Computed values

r²SCAN run on CuInMo2O8 (space group C2/c) finished: electron Fröhlich coupling constant = 1.24, electron-polaron binding energy Eb = 71 meV, polaron-renormalized electron effective mass = 2.3 m0, hole Fröhlich coupling constant = 1.48, binding energy E_pol of a hole polaron = 86 meV, effective longitudinal optical phonon frequency = 56 meV
r²SCAN run on cubic ZnIn2S4 (space group Fd-3m) finished: electron Fröhlich coupling constant = 0.555, electron-polaron binding energy Eb = 22 meV, polaron-renormalized electron effective mass = 0.17 m0, effective longitudinal optical phonon frequency = 39 meV
r²SCAN run on CoAgS2 (space group R-3m) finished: electron Fröhlich coupling constant = 0.039, electron-polaron binding energy Eb = 0.72 meV, polaron-renormalized electron effective mass = 0.43 m0, hole Fröhlich coupling constant = 0.092, binding energy E_pol of a hole polaron = 1.6 meV, polaron effective mass mp* (holes) = 2.1 m0
r²SCAN run on lithium niobate-type TiMgO3 finished: electron Fröhlich coupling constant = 3.67, electron-polaron binding energy Eb = 350 meV, hole Fröhlich coupling constant = 3.28, binding energy E_pol of a hole polaron = 310 meV, polaron effective mass mp* (holes) = 5.3 m0, effective longitudinal optical phonon frequency = 90 meV